Simulation summary

formula  symmetry  system  method  strain perpendicular to the (001) plane [%]
tetragonal ordered Hf<sub>0.5</sub>Ti<sub>0.5</sub>O<sub>2</sub>  I-4m2, #119  ε<sub>biax</sub> = -0.8% in the (001) plane  DFT (PBEsol)  1.113
tetragonal zirconium(IV) oxide (ZrO<sub>2</sub>)  P4<sub>2</sub>/nmc, #137  ε<sub>biax</sub> = -1.5% in the (001) plane  DFT (PBE)  0.705
tetragonal cadmium indium selenide (CdIn<sub>2</sub>Se<sub>4</sub>)  I-42m, #121  ε<sub>biax</sub> = -2.4% in the (001) plane  DFT (PBEsol)  2.696
tetragonal barium indium niobate (Ba<sub>2</sub>InNbO<sub>6</sub>)  P4/mmm, #123  ε<sub>biax</sub> = +1% in the (001) plane  DFT (PBEsol)  -0.669